PET-MAD-S 1.6+D3(BJ) (machine-learned potential) predicts that Sr2CaF6 (P-3m1, No. 164) has a lowest optical phonon frequency at Γ (imaginary shown as negative) of 82.70 cm^-1.